First-principles data

Crystal; Symmetry; Method; Remark; Result
Rb3LiTl2F9; P-3m1; r²SCAN; -; "electrons per atom (filled shells, Rb 4p) 6.0; band centre from the Fermi level (filled shells, Rb 4p) -10.70 eV; electrons per atom (filled shells, Tl 6s) 0.9; band centre from the Fermi level (filled shells, Tl 6s) -6.06 eV; electrons per atom (filled shells, Tl 6p) 0.6; band centre from the Fermi level (filled shells, Tl 6p) -5.89 eV"
Nb3Mo2Fe; Cmmm; r²SCAN; -; "resistivity times mean free path along worst axis 11.7 ×10⁻¹⁶ Ω m²; spin polarisation of current -50 %"
Zn4MnSe5; P3m1; r2SCAN shifted to the HSE06 gap; -; "refractive index at long wavelengths 2.42; electronic permittivity 5.85; refractive index at 589 nm 2.57; birefringence at long wavelengths 0.019; birefringence at 589 nm 0.022; onset of direct absorption at 1 per μm 2.76 eV"
UDy2Ca3N6; C2/m; HSE; 4f levels left out; "calculated least direct gap 2.76 eV; calculated band gap with spin-orbit coupling 2.54 eV; calculated least direct gap with spin-orbit coupling 2.59 eV"
Ca7RhN6; Ibam; r²SCAN; -; mean spins with what they induce (Rh) 2.58 μB
Ga2NiZr6; P-62m; r²SCAN; -; "electrons per atom (filled shells, Zr 4d) 3.0; band centre from the Fermi level (filled shells, Zr 4d) -1.48 eV; electrons per atom (filled shells, Ni 3d) 8.7; band centre from the Fermi level (filled shells, Ni 3d) -2.68 eV; electrons per atom (filled shells, Ga 4s) 1.2; band centre from the Fermi level (filled shells, Ga 4s) -6.37 eV"
Al2CaLi2Ge2; R-3m; r²SCAN; -; "mean Bader basin volume (Li) 3.5 Å³; mean Bader basin volume (Ca) 14.8 Å³; mean Bader basin volume (Al) 15.3 Å³; mean Bader basin volume (Ge) 38.4 Å³"
La2YMg; I4/mmm; r²SCAN; -; largest spin moment within a sphere 0.22 μB